Computed values

Task: estimate the r2SCAN+rVV10 result for the reaction O-H* + CrO2Cl2 → O-CrO2Cl* + HCl (first ligand exchange) on silanol-terminated SiO2(101) in the α-cristobalite structure, αOH = 4.9 OH/nm² (single silanols only) (lateral cell area of 1.63 nm²).
Answer: Bader charge of the reacting H atom at the transition state 0.62 e, Bader charge of the reacting Cr atom at the transition state 2.07 e and Bader charge of the reacting Cl atom at the transition state -0.65 e